BH2 on Me-amd-precovered Ir(111) (2.5 Me-amd/nm²), 1.61 nm² cell, Me-amd: N,N'-dimethylacetamidinate; rev-vdW-DF2 (remark: this method missed its lab check on clean surfaces); E_f (vs. BH3(g), H2(g)): -2.11 eV